| formula | case | theory | remark | energy of the transition state less that on the clean surface, both relative to the gas [eV] |
|---|---|---|---|---|
| reaction Ru(C6H6)* → Ru(cyclo[CCHCHCHCHCH])* + H* on Ru/Si-terminated CsCl-type RuSi(110) precovered with 14.4 Si per nm² | in-plane cell area 0.97 nm² | rev-vdW-DF2 | this method missed its lab check on clean surfaces' barriers; the surface itself rearranges; the barrier may be too low, as DFT didn't follow the whole path; it binds differently on the clean surface | -0.46 |
| CH3CH2OH(ads) → CH2CH2OH(ads) + H(ads) on Ru(0001) at a CH2CHCH2 precoverage of 2.9 nm⁻² | in-plane cell area 1.02 nm² | RPBE//rev-vdW-DF2 | it binds differently on the clean surface | 0.82 |
| TaBr5* dissociation into TaBr4* and Br* on Si-terminated TaSi2(10-12) with 13.8 preadsorbed H atoms per nm² | in-plane cell area 1.53 nm² | RPBE//rev-vdW-DF2 | it binds differently on the clean surface | 0.89 |
| reaction Mo(CO)6* → Mo(CO)5* + CO* on Si-terminated tetragonal MoSi2(112) precovered with 4.8 H per nm² | in-plane cell area 1.65 nm² | RPBE//rev-vdW-DF2 | it binds differently on the clean surface | 0.00 |
| O2* → 2O* step on Rh(111) precovered with N,N'-dimethylacetamidinate (Me-amd) at 2.5 per nm² | 1.57 nm² cell, Me-amd: N,N'-dimethylacetamidinate | optB88-vdW//rev-vdW-DF2 | the same calculation in rev-vdW-DF2 missed its lab check on clean surfaces' barriers; the clean surface's value is doubtful; the clean surface's cell may differ in width | -0.35 |
| reaction MoCp(CO)2(NO)* → MoCp(CO)2* + NO* on Mo(321) precovered with 10.8 NH per nm² | in-plane cell area 1.67 nm² | RPBE//rev-vdW-DF2 | the barrier may be far too high, as the path may not begin at the reactant's lowest pose; only an estimate, as no saddle converged; it binds differently on the clean surface; the clean surface's value is doubtful | 5.20 |
| elementary step Si2H6* → SiH3SiH2* + H* on the Ni/Si-terminated NiSi(111) surface precovered by 1.9 Me-amd nm⁻² | 1.54 nm² cell, Me-amd: N,N'-dimethylacetamidinate | RPBE//rev-vdW-DF2 | the layer rearranges into a higher form than its reference, and a lower one may exist; the search may have missed a lower arrangement of the layer; getting through the layer probably has a higher barrier; it binds differently on the clean surface; the clean surface's cell may differ in width; the clean surface's value is doubtful | 0.72 |
| decomposition of SiH3N(CH3)2* to SiH2N(CH3)2* + H* over silicon-terminated tetragonal WSi2(112) with preadsorbed bromine (6.4 atoms/nm²) | in-plane cell area 1.24 nm² | RPBE//rev-vdW-DF2 | the layer has a lower arrangement that the search missed; the surface itself rearranges; the layer rearranges into a higher form than its reference, and a lower one may exist; DFT didn't follow the whole path; it binds differently on the clean surface | 2.59 |
| Si3H8* dissociation into SiH3SiHSiH3* and H* on Si-terminated NbSi2(10-12) with 9.1 preadsorbed Cl atoms per nm² | in-plane cell area 1.53 nm² | optB88-vdW//rev-vdW-DF2 | the same calculation in rev-vdW-DF2 missed its lab check on clean surfaces' barriers; the layer has a lower arrangement that the search missed; the barrier may be too high, as the path starts above the reactants' lowest state; the surface itself rearranges; the layer rearranges into a higher form than its reference, and a lower one may exist; the search may have missed a lower arrangement of the layer; may include a further rebuilding of the surface; it binds differently on the clean surface | 2.62 |
| SiH2Cl2* dissociation into SiHCl2* and H* on Si-terminated CoSi2(111) with 5.4 preadsorbed Co atoms per nm² | in-plane cell area 1.12 nm² | RPBE//rev-vdW-DF2 | it binds differently on the clean surface; the clean surface's value is doubtful | -1.94 |
| reaction H2* → 2 H* on Al-terminated Al3Ta(110) precovered with 3.6 N(CH3)2 per nm² | in-plane cell area 1.4 nm² | optB88-vdW//rev-vdW-DF2 | the same calculation in rev-vdW-DF2 missed its lab check on clean surfaces' barriers; the saddle is mainly another motion than the bond's breaking; it binds differently on the clean surface | -0.13 |
| reaction SiH2Cl2* → SiHCl2* + H* on Si-terminated PtSi(011) (axes b < a < c) precovered with 15.8 Si per nm² | in-plane cell area 1.58 nm² | RPBE//rev-vdW-DF2 | the search may have missed a lower arrangement of the layer; it binds differently on the clean surface | 0.34 |
| Ti(CH3)Cl3* → TiCl3* + CH3* step on Si-terminated C54 TiSi2(111) at an Cl pre-coverage of 10.3 nm⁻² | in-plane cell area 1.36 nm² | RPBE//rev-vdW-DF2 | the layer has a lower arrangement that the search missed; the surface itself rearranges; counts from the reactant's rearranged layer; may include a further rebuilding of the surface; it binds differently on the clean surface | 1.00 |
| Ir(hfac)(CO)2(ads) → Ir(hfac)(CO)(ads) + CO(ads) on Ir(111) bearing 15.5 Zn atoms per square nanometre | 1.61 nm² cell, hfac: hexafluoroacetylacetonate | RPBE//rev-vdW-DF2 | it binds differently on the clean surface | 2.43 |
| the reaction SiHCl3* → SiCl3* + H* on Co/Si-terminated CoSi(100) precovered with 3.4 CO per nm² | 1.17 nm² cell | rev-vdW-DF2 | this method missed its lab check on clean surfaces' barriers; an earlier saddle may be higher; the clean surface's value is doubtful | 0.21 |
| reaction Ru(acac)3* → Ru(acac)2* + acac* on Al-terminated RuAl(100) precovered with 22.3 Ru per nm² | 1.61 nm² cell, acac: acetylacetonate | r²SCAN+rVV10//rev-vdW-DF2 | the same calculation in rev-vdW-DF2 missed its lab check on clean surfaces' barriers; the barrier may be too high, as the path starts above the reactants' lowest state; may include the slab's own magnetism; the search may have missed a lower arrangement of the layer; the clean surface's value is doubtful; only an estimate, as no saddle converged; it binds differently on the clean surface | -4.04 |
| the reaction Cu(hfac)(cod)* → Cu(CF3C(O)CC(CF3)O)(cod)* + H* on Al-terminated θ-CuAl2(001) precovered with 21.9 Cu per nm² | 1.83 nm² cell, cod: 1,5-cyclooctadiene, hfac: hexafluoroacetylacetonate | optB88-vdW//rev-vdW-DF2 | the same calculation in rev-vdW-DF2 missed its lab check on clean surfaces' barriers; the barrier may be far too high, as the path may not begin at the reactant's lowest pose; counts from the reactant's rearranged layer; the top may be too high, as its layer is in a higher form than the reactant's; the layer is metastable; the clean surface was searched harder than the layer; it binds differently on the clean surface | 0.62 |
| dissociation of adsorbed SiH2I2 into adsorbed SiHI2 and adsorbed H on the Si-terminated (011) surface of IrSi (b < a < c setting) precovered with 5.1 F per nm² | in-plane cell area 1.57 nm² | RPBE//rev-vdW-DF2 | the saddle is mainly another motion than the bond's breaking; the clean surface's value is doubtful | 0.34 |
| decomposition of ScI3* to ScI2* + I* over Al/Sc-terminated Al3Sc(111) in the presence of coadsorbed CH3CH(CH2)CH3 (3.4 nm⁻²) | in-plane cell area 1.16 nm² | optB88-vdW//rev-vdW-DF2 | the same calculation in rev-vdW-DF2 missed its lab check on clean surfaces' barriers; the barrier may be too high, as the path starts above the reactants' lowest state; the saddle has no imaginary mode on a rigid slab; the layer rearranges into a higher form than its reference, and a lower one may exist | 2.11 |
| reaction NiCp(NO)* → Ni(cyclo[CCHCHCHCH])(NO)* + H* on Ni-terminated δ-Ni2Si(100) (axes b < a < c) precovered with 4.8 I per nm² | in-plane cell area 1.05 nm² | r²SCAN+rVV10//rev-vdW-DF2 | the same calculation in rev-vdW-DF2 missed its lab check on clean surfaces' barriers; it binds differently on the clean surface | 1.83 |